Simulation summary

| crystal | symmetry | method | B0 [GPa] |
|---|---|---|---|
| Ag1 K1 Li1 S4 Sb1 | I4̄, no. 82 | r²SCAN+rVV10 | 33 |
| Al2 Ca1 Ni3 | P4/nmm, no. 129 | r²SCAN | 47 |
| Cu5 La6 Sb8 | I4̄, no. 82 | PBEsol | 76 |
| Co1 Pd2 | I4/mmm, no. 139 | r²SCAN | 177 |
| Ba7LaMnNb15O48 | P1 | r²SCAN | 102 |
| Ta1 W2 | P3̄m1, no. 164 | r²SCAN | 280 |
| Ge1 O14 Ta2 Zr4 | C2/c, no. 15 | r²SCAN | 158 |
| Ge1 O6 Zr2 | C2/c, no. 15 | r²SCAN | 206 |
| Ti3TaAl8 | Imm2 | r²SCAN | 125 |
| Bi1 Li3 Ni2 O6 | Fddd, no. 70 | r²SCAN+U | 117 |
| Ag1 Ba1 S2 Sc1 Se1 | P2₁/m, no. 11 | r²SCAN | 54 |
| Bi30 Pb1 S8 Se40 Tc1 | P1, no. 1 | r²SCAN+rVV10 | 30 |
| F6 Hg2 Ni1 | P3̄, no. 147 | r²SCAN+U+rVV10 | 95 |
| B9 C2 N9 | P6̄m2, no. 187 | r²SCAN+rVV10 | 148 |
| Al4 Cu1 Pt1 | P4/mmm, no. 123 | r²SCAN | 121 |
| Al2 Cu2 Ru1 | I4/mmm, no. 139 | r²SCAN | 172 |